SiS2-type BeBr2 / r2SCAN+rVV10 / calculated largest gap near EF: 5.868 eV / calculated ε(lowest unoccupied) − ε(highest occupied): 5.868 eV
InGaSe3 (P21/m, no. 11), cadmium-for-indium substitution (Cd_In), 1 in 8 / rVV10 / substitution energy: 0.59 eV